DFT results

Formula	Symmetry	Case	Theory	Result
ordered Al$_{0.5}$In$_{0.5}$As$_{0.5}$Sb$_{0.5}$	Pmm2	on the lattice of AlInPSb	DFT-PBEsol	mean distance to the nearest neighbour 2.535 Å; mean distance from the As site to its 4 nearest neighbours 2.535 Å
ordered In$_{0.75}$Al$_{0.25}$N	R3m	on the lattice of In3GaN4	DFT-PBEsol	mean distance to the nearest neighbour 2.062 Å; mean distance from the Al site to its 4 nearest neighbours 2.009 Å
SrCo2	Fd-3m	on the lattice of SrRh2	DFT-PBEsol	mean distance to the nearest neighbour 2.852 Å; mean distance from the Co site to its 6 nearest neighbours 2.696 Å
KNiO$_3$Y	Imm2	on the lattice of KYPdO3	DFT-PBEsol	mean distance to the nearest neighbour 2.087 Å; mean distance from the Ni site to its 4 nearest neighbours 1.963 Å
Co$_3$Fe$_2$Pt$_3$	P$\bar{4}$m2	+1.6% biaxial strain in the (001) plane, other dimensions held	DFT-PBE	mean distance to the nearest neighbour 2.632 Å; shortest distance from Fe to its first shell of neighbours 2.613 Å; longest distance from Fe to its first shell of neighbours 2.726 Å
ordered InP$_{0.5}$Sb$_{0.5}$	R3m	+1.5% shear strain between [1-100] and [11-20]	DFT-PBEsol	mean distance to the nearest neighbour 2.636 Å; shortest distance from P to its first shell of neighbours 2.537 Å; longest distance from P to its first shell of neighbours 2.641 Å
Hf$_2$S$_6$Zr	C2/m	+3% biaxial strain in the (001) plane, other dimensions held	PBE+D3(BJ)	mean distance to the nearest neighbour 2.561 Å; shortest distance from S to its first shell of neighbours 2.558 Å; longest distance from S to its first shell of neighbours 2.585 Å
argutite (germanium dioxide)	-	+2.4% biaxial strain in the (001) plane, other dimensions held	DFT-PBE	mean distance to the nearest neighbour 1.909 Å; shortest distance from O to its first shell of neighbours 1.909 Å; longest distance from O to its first shell of neighbours 2.012 Å
Ba$_3$O$_7$Ru$_2$	I4/mmm	on the lattice of Sr3Ru2O7	DFT-PBE	mean distance to the nearest neighbour 2.131 Å; mean distance from the Ba site to its first shell of neighbours 2.753 Å
3R-molybdenum diselenide	R3m	+1.5% biaxial strain in the (0001) plane, other dimensions held	PBE+D3(BJ)	mean distance to the nearest neighbour 2.539 Å; shortest distance from Se to its first shell of neighbours 2.539 Å; longest distance from Se to its first shell of neighbours 2.540 Å
Mn$_2$PbSb	P$\bar{6}$m2	+2% biaxial strain in the (0001) plane, other dimensions held	DFT-PBE	mean distance to the nearest neighbour 2.817 Å; shortest distance from Pb to its first shell of neighbours 2.846 Å; longest distance from Pb to its first shell of neighbours 2.846 Å
FeNi$_9$Pt$_2$	Cmmm	+4.5% biaxial strain in the (001) plane, other dimensions held	DFT-PBE	mean distance to the nearest neighbour 2.589 Å; shortest distance from Fe to its first shell of neighbours 2.558 Å; longest distance from Fe to its first shell of neighbours 2.680 Å
GeO$_4$Pb	Pmn2$_1$	on the lattice of SnGeO4	DFT-PBEsol	mean distance to the nearest neighbour 1.934 Å; mean distance from the Pb site to its 6 nearest neighbours 2.102 Å
HfSe$_4$Ta	P2/m	+2.4% biaxial strain in the (100) plane, other dimensions held	PBE+D3(BJ)	mean distance to the nearest neighbour 2.629 Å; shortest distance from Se to its first shell of neighbours 2.617 Å; longest distance from Se to its first shell of neighbours 2.679 Å
Ga$_2$InP$_3$	I$\bar{4}$m2	+2.25% biaxial strain in the (110) plane, other dimensions held	DFT-PBEsol	mean distance to the nearest neighbour 2.430 Å; shortest distance from In to its first shell of neighbours 2.550 Å; longest distance from In to its first shell of neighbours 2.550 Å
As$_4$Ba$_2$Fe$_2$OTi$_2$	I4/mmm	+2.25% shear strain between [001] and [110]	DFT-PBEsol	mean distance to the nearest neighbour 2.462 Å; shortest distance from Fe to its first shell of neighbours 2.297 Å; longest distance from Fe to its first shell of neighbours 2.303 Å